Calculated properties

HfO2(-111) (monoclinic, chlorinated, terminal Cl 2.3/nm², bridging Cl 6.9/nm²), MoO2Cl2 adsorbed, 1.31 nm² cell by r2SCAN+rVV10 (remark: includes the strain of a crowded layer) → shortest distance from the molecule's Mo to the surface's Cl 3.36 Å, net Bader charge of the adsorbed molecule -0.01 e